DFT results

Q: What does LAK on r2SCAN geometries give for an O atom (bonded to 2 In and 1 Ga; 3.68 Å from the defect) at interstitial H (charge +1; as a hydroxyl; nearest metals In at 2.5 Å, In at 2.7 Å, In at 2.7 Å, In at 2.9 Å and Ga at 2.9 Å) in amorphous In-Ga-Zn oxide (In:Ga:Zn = 3:2:1) (remark: such values missed their lab check; a learned potential made the glass)?
A: The ¹⁷O quadrupole coupling C_Q (eQV_zz/h) is 5.32 MHz.

Task: estimate the r2SCAN with semicore states result for an O atom (bonded to 1 Ga and 3 Zn at 1.85 to 2.26 Å) in amorphous oxide of Ga and Zn in the atomic ratio 1:2 (pristine structure from quench run 2) (remark: such values missed their lab check; a learned potential made the glass).
Answer: ¹⁷O quadrupole coupling C_Q (eQV_zz/h) 2.24 MHz

Q: What does LAK on r2SCAN geometries give for an O atom (bonded to 4 In; 2.78 Å from the defect) at an O vacancy holding one H (charge +1; as H on metal; the missing O was bonded to 3 In; nearest metals In at 2.0 Å, In at 2.1 Å, In at 2.8 Å, In at 3.3 Å and In at 3.7 Å) in amorphous oxide of In and Zn in the atomic ratio 2:1 (remark: such values missed their lab check; a learned potential made the glass)?
A: The ¹⁷O quadrupole coupling C_Q (eQV_zz/h) is -1.39 MHz.

Task: estimate the HSE06 on r2SCAN geometries result for an O atom (bonded to 3 In; to 4 In without the defect; 3.44 Å from the defect) at interstitial H (charge -1; as a hydroxyl; nearest metals Zn at 2.5 Å, Ga at 2.6 Å, Zn at 2.6 Å, Zn at 2.6 Å and In at 2.7 Å) in non-crystalline In–Ga–Zn oxide with [In]:[Ga]:[Zn] = 3:1:2 (remark: such values missed their lab check; a learned potential made the glass; it may ionize in a larger cell; metals trap two of the electrons, and in HSE06 such forms are almost never as stable as charge +1; includes a lasting rearrangement of the glass; the sign means little, as η is near 1).
Answer: ¹⁷O quadrupole coupling C_Q (eQV_zz/h) 3.59 MHz

Q: What does LAK on r2SCAN geometries give for an O atom (bonded to 2 In and 2 Zn; 3.51 Å from the defect) at interstitial H (charge -1; as H on metal; nearest metals Zn at 1.7 Å, Zn at 1.8 Å, In at 2.7 Å, Zn at 2.7 Å and Zn at 2.9 Å) in amorphous oxide of In and Zn in the atomic ratio 1:3 (remark: such values missed their lab check; a learned potential made the glass; usually not the lowest form at this charge)?
A: The ¹⁷O quadrupole coupling C_Q (eQV_zz/h) is 1.88 MHz.

Q: What does r²SCAN give for an O atom (bonded to 1 Ga and 3 Zn; to 1 Ga and 2 Zn without the defect; 2.98 Å from the defect) at interstitial H (charge -1; as a hydroxyl; nearest metals Zn at 2.3 Å, In at 2.6 Å, Zn at 2.9 Å, In at 2.9 Å and Ga at 2.9 Å) in low-density a-InGaZnO$_{4}$ (ρ = 5.53 g/cm³) (remark: such values missed their lab check; a learned potential made the glass; metals trap two of the electrons, and in HSE06 such forms are almost never as stable as charge +1)?
A: The ¹⁷O quadrupole coupling C_Q (eQV_zz/h) is 2.73 MHz and the EFG asymmetry parameter η is 0.45.

Task: estimate the r²SCAN result for an O atom (bonded to 1 In and 3 Zn; 3.28 Å from the defect) at an O vacancy (charge 0; the missing O was bonded to 3 In; nearest metals In at 1.8 Å, In at 1.9 Å, In at 2.3 Å, Zn at 3.1 Å and Zn at 3.2 Å) in amorphous oxide of In and Zn in the atomic ratio 1:5 (remark: such values missed their lab check; a learned potential made the glass).
Answer: ¹⁷O quadrupole coupling C_Q (eQV_zz/h) 0.67 MHz and EFG asymmetry parameter η 0.79

Q: What does LAK on r2SCAN geometries give for an O atom (bonded to 3 In; to 3 In and 1 Zn without the defect; 3.31 Å from the defect) at interstitial H (charge -1; as a hydroxyl; nearest metals Zn at 2.5 Å, In at 2.7 Å, Zn at 2.7 Å, In at 3.0 Å and Ga at 3.1 Å) in amorphous In-Ga-Zn oxide (In:Ga:Zn = 2:2:1) (remark: such values missed their lab check; a learned potential made the glass; metals trap two of the electrons, and in HSE06 such forms are almost never as stable as charge +1)?
A: The ¹⁷O quadrupole coupling C_Q (eQV_zz/h) is 4.48 MHz.

Q: What does HSE06 on r2SCAN geometries give for an O atom (bonded to 2 Ga and 2 Zn at 1.84 to 2.16 Å) in non-crystalline In–Ga–Zn oxide with [In]:[Ga]:[Zn] = 1:3:2 (pristine structure from quench run 4) (remark: such values missed their lab check; a learned potential made the glass; the sign means little, as η is near 1)?
A: The ¹⁷O quadrupole coupling C_Q (eQV_zz/h) is -3.01 MHz.

Q: What does LAK on r2SCAN geometries give for an O atom (bonded to 1 In and 2 Ga; to 1 In and 3 Ga without the defect; 3.90 Å from the defect) at an O vacancy (charge +2; the missing O was bonded to 1 In and 2 Ga; nearest metals In at 1.8 Å, Ga at 1.9 Å, Ga at 2.2 Å, Ga at 3.5 Å and Zn at 3.7 Å) in amorphous In-Ga-Zn oxide (In:Ga:Zn = 1:2:1) (remark: such values missed their lab check; a learned potential made the glass; includes a lasting rearrangement of the glass)?
A: The ¹⁷O quadrupole coupling C_Q (eQV_zz/h) is 5.28 MHz.

Task: estimate the LAK on r2SCAN geometries result for an O atom (bonded to 2 In and 2 Ga; 2.74 Å from the defect) at interstitial H (charge +1; as a hydroxyl; nearest metals Ga at 2.4 Å, In at 2.6 Å, In at 2.9 Å, Zn at 3.0 Å and Ga at 3.1 Å) in non-crystalline In–Ga–Zn oxide with [In]:[Ga]:[Zn] = 2:3:1 (remark: such values missed their lab check; a learned potential made the glass; includes a lasting rearrangement of the glass).
Answer: ¹⁷O quadrupole coupling C_Q (eQV_zz/h) 2.35 MHz

Task: estimate the r²SCAN result for an O atom (bonded to 1 In and 3 Zn; to 1 In, 1 Ga and 2 Zn without the defect; 2.88 Å from the defect) at an O vacancy holding one H (charge -1; as H on metal; the missing O was bonded to 1 In, 1 Ga and 1 Zn; nearest metals Zn at 1.9 Å, In at 2.2 Å, Ga at 2.4 Å, Ga at 3.0 Å and Ga at 3.4 Å) in non-crystalline In–Ga–Zn oxide with [In]:[Ga]:[Zn] = 2:1:1 (remark: such values missed their lab check; a learned potential made the glass; metals trap two of the electrons, and in HSE06 such forms are almost never as stable as charge +1; includes a lasting rearrangement of the glass).
Answer: ¹⁷O quadrupole coupling C_Q (eQV_zz/h) 4.18 MHz and EFG asymmetry parameter η 0.60

Task: estimate the LAK on r2SCAN geometries result for an O atom (bonded to 1 In and 2 Ga; to 2 In and 2 Ga without the defect; 3.96 Å from the defect) at an O vacancy (charge +2; the missing O was bonded to 1 In and 2 Ga; nearest metals In at 2.1 Å, Ga at 2.2 Å, Ga at 2.3 Å, Ga at 2.7 Å and Ga at 3.2 Å) in amorphous In-Ga oxide (In:Ga = 1:1) (remark: such values missed their lab check; a learned potential made the glass; includes a lasting rearrangement of the glass).
Answer: ¹⁷O quadrupole coupling C_Q (eQV_zz/h) 4.44 MHz

Task: estimate the LAK on r2SCAN geometries result for an O atom (bonded to 3 Ga; 1.59 Å from the defect) at an O vacancy (charge +2; the missing O was bonded to 3 Ga; nearest metals Ga at 2.0 Å, Ga at 2.1 Å, Ga at 2.5 Å, In at 3.0 Å and Ga at 3.3 Å) in amorphous oxide of In and Ga in the atomic ratio 1:5 (remark: such values missed their lab check; a learned potential made the glass).
Answer: ¹⁷O quadrupole coupling C_Q (eQV_zz/h) 5.95 MHz

Task: estimate the r²SCAN result for an O atom (bonded to 3 Ga; 2.50 Å from the defect) at an O vacancy holding one H (charge -1; as H on metal; the missing O was bonded to 3 Ga; nearest metals Ga at 1.8 Å, Ga at 1.9 Å, Ga at 2.3 Å, Zn at 3.1 Å and Zn at 3.2 Å) in amorphous oxide of Ga and Zn in the atomic ratio 1:1 (remark: such values missed their lab check; a learned potential made the glass; metals trap two of the electrons, and in HSE06 such forms are almost never as stable as charge +1).
Answer: ¹⁷O quadrupole coupling C_Q (eQV_zz/h) 5.19 MHz and EFG asymmetry parameter η 0.55

Q: What does r²SCAN give for an O atom (bonded to 3 Ga at 1.87 to 1.95 Å) in am-Ga$_{2}$O$_{3}$ (pristine structure from quench run 2) (remark: such values missed their lab check; a learned potential made the glass)?
A: The ¹⁷O quadrupole coupling C_Q (eQV_zz/h) is 5.57 MHz and the EFG asymmetry parameter η is 0.37.